First-principles data

Q: What does DD-RSH-CAM give for interstitial Co in HfZrO4 [Cmmm]?
A: The distance between Co and its nearest neighbor O in the +3 charge state is 1.83 Å, the distance between Co and its nearest neighbor O in the +2 charge state is 1.92 Å, the distance between Co and its nearest neighbor O in the +1 charge state is 2.00 Å and the distance between Co and its nearest neighbor O in the -1 charge state is 2.03 Å.